At the r2SCAN meta-GGA level, Ru2Ti3Al [Amm2, no. 38] shows an average distance between Ti and its 14 nearest neighbours of 2.885 Å.